Computed values

ordered Ga0.5Al0.5As(11-20) surface (P3m1, no. 156) (10.0-Å-thick slab) was studied in WC (remark: doubtful: it includes the strain energy of another functional's geometry), where its surface energy equals 0.69 J/m2. Within PET-OMat-S (machine-learned potential), VPt3(111) surface (Pm-3m, no. 221) (4.5-Å-thick slab) is found to have a surface energy of 1.47 J/m2.